Calculated properties

Crystal	Symmetry	System	Theory	Remark	Result
C$_3$Ge$_5$	P-43m	-	SCAN	-	volume 15 Å³/atom
Pt4Pd	C2/m	-1% biaxial strain in the (001) plane	PBEsol	-	density of states within about 0.2 eV of the Fermi level 1.801 states/eV per atom; energy relative to the unstrained cell 2.409 meV/atom; mean in-plane stress, positive in tension -2.842 GPa
3R-MoSSe	R3m	+3% [11-20] uniaxial strain, lateral dimensions fixed	PBE+D3(BJ)	-	energy relative to the unstrained cell 9.605 meV/atom; uniaxial stress, positive in tension 5.595 GPa
In$_2$Tl	P6/mmm	-	vdW-DF-cx	doubtful: differences from other cells or methods may come from unequal k-meshes, smearings or other settings; without LO-TO splitting	highest zone-center phonon frequency 113 cm-1
AsO$_6$PbTa	P312	-	PBE	-	bulk modulus 102 GPa
SnGeSeTe	Pmn21	-	rev-vdW-DF2	-	lattice constant a 4.202 Å; lattice constant b 11.82 Å; lattice constant c 4.473 Å; density 5.947 g/cm³; mean distance to the nearest neighbour 2.764 Å; shortest distance from Sn to its first shell of neighbours 2.760 Å
MnO$_3$Si	R-3	-	r²SCAN	-	net magnetic moment 0.0 μB/atom
O$_8$SiSn$_3$	Pmmm	-	PBE	-	longest distance from Si to its first shell of neighbours 1.948 Å
ScGaAl2N4	Pm	-	PBEsol	-	elastic Debye temperature 657.9 K
Se$_3$W	P-42$_1$m	-	r²SCAN	-	hole mass (harmonic mean over directions) 1.473 m_e
YSc2InN4	P2/m	+1.5% biaxial strain in the (001) plane	AM05	-	computed band gap 0.7 eV
AlGaLa$_2$O$_6$	C2/m	(001) in-plane biaxial strain of +0.5%	LDA	-	longest distance from Al to its first shell of neighbours 1.890 Å; strain normal to the (001) plane -0.315 %